At the r2SCAN level, Ca1 Ge4 Mg2 Sr1 Zn2 in C222 (remark: doubtful: it includes the strain energy of another functional's geometry) shows a mixing energy relative to SrMgZnGe2 and CaMgZnGe2 in the I-4m2 structure of 3.554 meV/atom.